DFT results

Q: What does DFT (r2SCAN) give for orthorhombic MnCs2F5 in Cmc2_1, No. 36 (bands: r2scan)?
A: The frontier d-band width W is 2.29 eV, the largest transfer integral within the frontier d-band manifold is 0.109 eV and the energy spread of the frontier d-orbital levels is 1.92 eV.

Q: What does DFT (PBE) give for orthorhombic MoZnCsF6 in Imma, No. 74?
A: The calculated minimum direct band gap is 1.80 eV.

Q: What does DD-r2SCANH give for potassium dawsonite (KAl(CO3)(OH)2)?
A: The calculated band gap is 10.08 eV.

Task: estimate the r2SCAN+U result for rhombohedral Fe2NaCsO4 in R-3, No. 148.
Answer: volume 17.0 Å^3/atom

Q: What does hybrid DFT (HSE06) give for AcOCl in P4/nmm?
A: The bulk modulus calculated with the HSE06 hybrid functional is 68 GPa, the HSE06 shear modulus G is 33 GPa and the Young's modulus E from the HSE06 hybrid functional is 85 GPa.

Q: What does HSEsol give for orthorhombic Zn2BaSb2 in Pnma, No. 62?
A: The formation energy from the elements is -0.66 eV/atom.

Q: What does DFT (r2SCAN) give for tetragonal SrTaO2N (strontium tantalum oxynitride) in P4/mbm, No. 127?
A: The formation energy from the elements is -2.62 eV/atom.

Task: estimate the DFT (PBEsol) result for orthorhombic NiTaB in Pnma, No. 62.
Answer: PBEsol (∂P/∂T)_V at 300 K 5.40 MPa/K